Simulation summary

Formula & System & Theory & Remark & Result \\
\hline
rearranged form of amorphous SiO2 with F & one impact of a neutral 35 eV Ar atom, incident along the normal, on a line that passes 0.56 Å from F 1.4 Å below the top and 0.92 Å from Si 2.3 Å below the top, slab at 0 K & r2SCAN molecular dynamics & the total energy wasn't well conserved; one trajectory, not a mean; a learned potential made the glass & maximum recoil energy of any O target atom 13.91 eV; maximum recoil energy of any Si target atom 2.42 eV; maximum recoil energy of any F target atom 20.68 eV \\
fluorinated (-111) facet of m-HfO2 carrying 18.3 F per nm² & one impact of a neutral 25 eV Ar atom, incident along the normal, aimed at a point 0.1 Å from the highest atom, which is F, on a line that passes 0.08 Å from F 1.8 Å above the top and 0.69 Å from Hf at the top, slab at 0 K & r2SCAN molecular dynamics & the total energy wasn't well conserved; one trajectory, not a mean & maximum recoil energy of any O target atom 0.57 eV; maximum recoil energy of any Hf target atom 5.40 eV; maximum recoil energy of any F target atom 13.26 eV \\